Within RPBE, Mn_Ni substitutional defect at the coincidence-site interface of NiAl(110) and cubic (3C) SiC(111) with Si termination (solute coverage 1 atom per 1.16 nm², 10:14 coincidence cell, 10.9° rotation, SiC strained 1.4% and -0.6%) (remark: not checked against measurements; an idealized interface, with no sites tried inside the SiC) is found to have a segregation energy from a substitutional site in bulk NiAl (negative if bound) (most stable site) of -0.86 eV.